Computed values

Crystal; System; Method; Remark; Calculated HOMO–LUMO gap at Γ of the initial molecule-free cell [eV]
ZnSnO3 (amorphous); reaction Sn-O + H2 → Sn-H + H-O of one molecule with one Sn-O bond, one 2.11 Å bond, chosen for its low-lying saddle point, between the attacked Sn (bonded to 6 O) and the leaving O (bonded to 1 Zn and 2 Sn, at 116° and 133° to the bond); PBE0-D3(BJ) on r²SCAN+rVV10 geometries; a learned potential made the glass; 3.13